Calculated properties

According to LAK on r2SCAN geometries, an O atom (bonded to 1 Ga and 2 Zn; 2.54 Å from the defect) at interstitial H (charge -1; as H on metal; nearest metals Zn at 1.7 Å, Zn at 1.7 Å, Zn at 2.6 Å, Ga at 2.6 Å and Zn at 3.4 Å) in amorphous Ga-Zn oxide (Ga:Zn = 1:2) (remark: such values missed their lab check; a learned potential made the glass; usually not the lowest form at this charge) has a NQCC C_Q for ¹⁷O of 5.27 MHz.
According to HSE06 on r2SCAN geometries, an O atom (bonded to 2 Ga and 1 Zn; 2.91 Å from the defect) at an O vacancy holding one H (charge -1; as H on metal; the missing O was bonded to 2 In and 2 Zn; nearest metals In at 1.7 Å, Zn at 1.8 Å, In at 2.1 Å, Zn at 2.3 Å and Ga at 3.4 Å) in low-density a-InGaZnO4 model with ρ = 5.24 g·cm⁻³ (remark: such values missed their lab check; a learned potential made the glass; it may ionize in a larger cell; metals trap two of the electrons, and in HSE06 such forms are almost never as stable as charge +1; the sign means little, as η is near 1) has a NQCC C_Q for ¹⁷O of 4.95 MHz.